DFT results

| crystal | symmetry | system | theory | softest optical mode frequency at q = 0 (negative if unstable) [cm⁻¹] |
|---|---|---|---|---|
| MoP | P63/mmc | +2% biaxial strain in the (0001) plane | PBEsol | 174.7 |
| intermetallic Cr3Fe | P63/mmc | - | MEAM (force field) | 91.98 |
| CClN | Pmmn | at 4.5 gigapascals | PET-OMat-S+D3(BJ) (machine-learned potential) | 99.48 |
| vanadium molybdenum carbide V3MoC4 | P4/mmm | - | HSE06 | 161.9 |
| IrGeTe4 | P2/m | - | rVV10 | 73.69 |
| Ni6Al5Ge | Cmmm | - | PBEsol | 82.50 |
| V2WNb2 | R-3m | - | HSE06 | 138.9 |
| intermetallic CaAgGa3 | I-4m2 | - | HSE06 | 68.57 |
| intermetallic PtCuGaIn | F-43m | - | MACE-MPA-0 (machine-learned potential) | 45.74 |
| intermetallic Co2Pd3Ni3 | Pmmm | - | r2SCAN | 98.07 |
| yttrium iridium germanide YIr2Ge2 | P4/nmm | - | PET-OMat-S (machine-learned potential) | 47.38 |
| lead cadmium tin selenide Pb2CdSnSe4 | R-3m | - | PBEsol | 41.49 |
| intermetallic PdNi2Ag2In | P3m1 | - | SevenNet-l3i5 (machine-learned potential) | 66.97 |
| intermetallic HfCo4Al5 | P4/mmm | - | MACE-MPA-0 (machine-learned potential) | 77.37 |
| silver cobalt titanium selenide Ag2Co2TiSe6 | P-31m | - | MACE-MPA-0 (machine-learned potential) | -49.98 |
| Ba4Au2AsP | P2/m | - | r2SCAN | 28.35 |